Simulation summary

Compound  Space group  Case  Functional  Remark  Result
Li4Cl3Br  Pm-3m  Pb substituting for Li (next to 6 Cl), 1 in 32  PBEsol+SOC  doubtful  total spin magnetic moment of the cell 0.339 μ_B; highest spin magnetic moment among all atomic sites 0.115 μ_B; maximum absolute local orbital moment 0.225 μ_B
ZnMoO$_4$  P2/c, monoclinic  Ge$_{O}$ (2-fold site), 6.25% Ge substitution  PBEsol  -  total spin magnetic moment of the cell 2 μ_B